Simulation summary

crystal & symmetry & method & result \\
\hline
PtGeS3 & C2/m & r2SCAN+rVV10 & nearest neighbours (Ge–S) 2.23 Å; nearest neighbours (Pt–S) 2.32 Å \\
SrZnIn2Sn & I4mm & DFT-r2SCAN & nearest neighbours (Zn–Sn) 2.62 Å; nearest neighbours (Zn–In) 2.75 Å; nearest neighbours (Sr–Sn) 3.58 Å \\
K3PbMn2Cl9 & P-3m1 & r2SCAN+U+rVV10 & nearest neighbours (Mn–Cl) 2.47 Å; nearest neighbours (Pb–Cl) 2.81 Å; nearest neighbours (K–Cl) 3.31 Å \\
Ti4InC3 & P63/mmc & DFT-r2SCAN & nearest neighbours (Ti–C) 2.07 Å; nearest neighbours (Ti–In) 3.03 Å \\
Y4Rh3Ga & Pmm2 & DFT-r2SCAN & nearest neighbours (Rh–Ga) 2.59 Å; nearest neighbours (Y–Rh) 2.80 Å \\
C8H16B2CaN4 & Ccce & r2SCAN+rVV10 & nearest neighbours (C–H) 1.08 Å; nearest neighbours (B–H) 1.22 Å; nearest neighbours (C–N) 1.34 Å; nearest neighbours (Ca–H) 2.30 Å \\
Ba3Zn4Ge2 & C2/m & DFT-r2SCAN & nearest neighbours (Zn–Ge) 2.54 Å; nearest neighbours (Ba–Zn) 3.51 Å \\
C12H9ClN2O4 & P-1 & r2SCAN+rVV10 & nearest neighbours (H–N) 1.03 Å; nearest neighbours (C–H) 1.08 Å; nearest neighbours (C–N) 1.33 Å; nearest neighbours (O–Cl) 1.44 Å \\
Cs2SrPuCl6 & Pmmn & r2SCAN+U & nearest neighbours (Pu–Cl) 2.83 Å; nearest neighbours (Sr–Cl) 2.83 Å; nearest neighbours (Cs–Cl) 3.74 Å \\
C12H20AuF6N4Sb & P-1 & r2SCAN+rVV10 & nearest neighbours (H–C) 1.08 Å; nearest neighbours (N–C) 1.35 Å; nearest neighbours (Sb–F) 1.89 Å; nearest neighbours (N–Au) 2.01 Å \\
SrIr2GaSn & P4/nmm & DFT-r2SCAN & nearest neighbours (Ir–Ga) 2.52 Å; nearest neighbours (Ir–Sn) 2.63 Å; nearest neighbours (Sr–Sn) 3.38 Å \\
BaZnP & C2/m & r2SCAN+rVV10 & nearest neighbours (Zn–P) 2.39 Å; nearest neighbours (Ba–P) 3.21 Å \\
GdYb3V4O16 & C222 & DFT-r2SCAN & nearest neighbours (V–O) 1.70 Å; nearest neighbours (Yb–O) 2.25 Å; nearest neighbours (Gd–O) 2.33 Å \\
Co2HfIn & P4/mmm & DFT-r2SCAN & nearest neighbours (Co–Hf) 2.68 Å; nearest neighbours (Co–In) 2.78 Å \\
Sr3GeSe4 & Pmn21 & r2SCAN+rVV10 & nearest neighbours (Ge–Se) 2.55 Å; nearest neighbours (Sr–Se) 3.09 Å \\
RbK2LiH4 & Cmcm & DFT-r2SCAN & nearest neighbours (Li–H) 1.86 Å; nearest neighbours (K–H) 2.67 Å; nearest neighbours (Rb–H) 3.03 Å \\